{"formula": "monoclinic Sc₃Ni₇P₄", "sg": "No. 12", "case": "neutral Vac(Ni) defect (site 1 of 4), 28-atom cell, from the pure elements", "xc": "rMS-RPBEl", "remark": "doubtful: it includes the strain energy of another functional's geometry", "formation energy [eV]": 1.4}
{"formula": "rhombohedral double perovskite Ba₂BiTaO₆", "case": "neutral Vac(Bi) defect, 40-atom cell, from the pure elements", "xc": "MACE-MPA-0 (machine-learned potential)", "formation energy [eV]": 3.8}
{"formula": "tetragonal Pb₄SnSeTe₄", "sg": "No. 107", "case": "neutral Vac(Te) defect (site 1 of 4), 30-atom cell, from the pure elements", "xc": "vdW-DF-cx", "remark": "doubtful: it includes the strain energy of another functional's geometry", "formation energy [eV]": 2.3}
{"formula": "C15 ZrFe₂", "case": "neutral Zr(Fe) defect, 24-atom cell, Fe-rich", "xc": "r2SCAN", "formation energy [eV]": 2.1}
{"formula": "tetragonal YRhPtSi₂", "sg": "No. 119", "case": "neutral Rh(Pt) defect, 25-atom cell, from the pure elements", "xc": "SevenNet-l3i5 (machine-learned potential)", "formation energy [eV]": -0.3}
{"formula": "rhombohedral In₄Al₂P₃As₃", "sg": "No. 146", "case": "neutral Vac(As) defect (site 1 of 3), 24-atom cell, from the pure elements", "xc": "r2SCAN", "remark": "doubtful", "formation energy [eV]": 2.3}
{"formula": "tetragonal ScTi₃As₂", "sg": "No. 107", "case": "neutral Vac(Sc) defect, 30-atom cell, from the pure elements", "xc": "AM05", "remark": "doubtful: it includes the strain energy of another functional's geometry", "formation energy [eV]": 3.7}
{"formula": "AuLaBaTe3", "sg": "Cmcm, orthorhombic", "case": "neutral Te on the Au site, 36-atom cell, from the pure elements", "xc": "PET-OMAD-S (machine-learned potential)", "formation energy [eV]": 1.0}
{"formula": "tetragonal Nb₄ZnSi", "sg": "No. 124", "case": "neutral Vac(Nb) defect, 24-atom cell, from the pure elements", "xc": "r2SCAN", "formation energy [eV]": 3.4}
{"formula": "tetragonal Sc₄RuAg₃", "sg": "No. 123", "case": "neutral Vac(Ag) defect (next to 5 Ag, 1 Ru and 8 Sc), 32-atom cell, from the pure elements", "xc": "PBEsol", "formation energy [eV]": 1.5}
{"formula": "trigonal HgZn₅Se₃Te₃", "sg": "No. 156", "case": "neutral Teᵢ defect, 36-atom cell, from the pure elements", "xc": "PBEsol", "formation energy [eV]": 2.2}
{"formula": "Ge5Si7", "sg": "P2", "case": "neutral Ge interstitial, 48-atom cell, Ge-rich", "xc": "r2SCAN", "formation energy [eV]": 4.5}
{"formula": "trigonal ordered K₁.₅Na₀.₅MoO₄", "sg": "No. 164", "case": "neutral Fᵢ defect, 42-atom cell, from the pure elements", "xc": "MS0", "remark": "doubtful: it includes the strain energy of another functional's geometry", "formation energy [eV]": -1.1}
{"formula": "tetragonal Hf₂TiGe₂", "sg": "No. 127", "case": "neutral Vac(Hf) defect, 30-atom cell, from the pure elements", "xc": "r2SCAN+SOC", "remark": "doubtful: it includes the strain energy of another functional's geometry", "formation energy [eV]": 3.3}
{"formula": "hexagonal Zr₃Ti₂Pt₃", "sg": "No. 193", "case": "neutral Vac(Ti) defect, 32-atom cell, from the pure elements", "xc": "PBEsol", "formation energy [eV]": 2.3}
{"formula": "tetragonal RhPtPd₆", "sg": "No. 123", "case": "neutral Vac(Pd) defect (next to 8 Pd and 4 Pt), 32-atom cell, from the pure elements", "xc": "AM05", "remark": "doubtful: it includes the strain energy of another functional's geometry", "formation energy [eV]": 1.7}
{"formula": "monoclinic Ru₅Rh₇", "sg": "No. 10", "case": "neutral Vac(Ru) defect (next to 6 Rh and 6 Ru), 24-atom cell, Ru-rich", "xc": "r2SCAN", "formation energy [eV]": 2.4}
{"formula": "tetragonal CrPt₄PdP", "sg": "No. 123", "case": "neutral Vac(Pd) defect, 28-atom cell, from the pure elements", "xc": "PBEsol", "formation energy [eV]": 1.7}
{"formula": "triclinic Ga₂AlPSb₂", "sg": "No. 1", "case": "neutral Vac(Ga) defect (site 3 of 4), 36-atom cell, from the pure elements", "xc": "PBEsol", "formation energy [eV]": 2.4}
{"formula": "orthorhombic Al₆As₅Sb", "sg": "No. 25", "case": "neutral Vac(Al) defect (site 2 of 4), 48-atom cell, from the pure elements", "xc": "LDA", "remark": "doubtful: it includes the strain energy of another functional's geometry", "formation energy [eV]": 4.3}
{"formula": "Zr₂TaS₆", "case": "neutral Vac(Zr) defect in a sheet, 27-atom cell, from the pure elements", "xc": "r2SCAN", "formation energy [eV]": 6.4}
{"formula": "Mg2Pd3Sb", "sg": "P-3m1", "case": "neutral Mg-on-Sb antisite, 36-atom cell, from the pure elements", "xc": "MS-PBEl", "remark": "doubtful: it includes the strain energy of another functional's geometry", "formation energy [eV]": -0.3}
{"formula": "orthorhombic MgCd₂Zn₃Te₆", "sg": "No. 25", "case": "neutral Vac(Te) defect (site 4 of 6), 24-atom cell, from the pure elements", "xc": "AM05", "remark": "doubtful: it includes the strain energy of another functional's geometry", "formation energy [eV]": 3.3}
{"formula": "tetragonal Ru₆IrAg", "sg": "No. 123", "case": "neutral Ir(Ag) defect, 32-atom cell, from the pure elements", "xc": "PBEsol", "formation energy [eV]": -2.2}
{"formula": "rhombohedral Pd₂Te₃", "sg": "No. 148", "case": "neutral Vac(Pd) defect (8-fold site), 40-atom cell, Pd-rich", "xc": "HSE06", "remark": "doubtful: it includes the strain energy of another functional's geometry", "formation energy [eV]": 0.7}
{"formula": "Sc4GeS2", "sg": "P21/m", "case": "neutral Sc-on-Ge antisite, 28-atom cell, from the pure elements", "xc": "HSE06", "remark": "doubtful: it includes the strain energy of another functional's geometry", "formation energy [eV]": 3.6}
{"formula": "HfTa3C4", "sg": "Cmmm", "case": "neutral Ta vacancy (site 2 of 2), 32-atom cell, from the pure elements", "xc": "LDA", "remark": "doubtful: it includes the strain energy of another functional's geometry", "formation energy [eV]": 5.9}
{"formula": "InGa6P7", "sg": "Imm2", "case": "neutral P vacancy (site 4 of 4), 28-atom cell, from the pure elements", "xc": "r2SCAN", "formation energy [eV]": 3.0}
{"formula": "rhombohedral ZrP (zirconium monophosphide)", "sg": "No. 160", "case": "neutral Vac(P) defect (site 1 of 2), 28-atom cell, P-rich", "xc": "PBEsol", "formation energy [eV]": 3.8}
{"formula": "Zr6TiC7", "sg": "R-3m", "case": "neutral Zr vacancy (site 1 of 3), 42-atom cell, from the pure elements", "xc": "PBEsol", "formation energy [eV]": 9.5}
{"formula": "triclinic SbBrCl₃", "sg": "No. 1", "case": "neutral Cl(Br) defect (site 1 of 2), 30-atom cell, from the pure elements", "xc": "r2SCAN+D3(BJ)", "formation energy [eV]": -0.3}
{"formula": "tetragonal Nb₂Pd₉Zn", "sg": "No. 123", "case": "neutral Vac(Nb) defect, 24-atom cell, from the pure elements", "xc": "MACE-MPA-0 (machine-learned potential)", "formation energy [eV]": 2.1}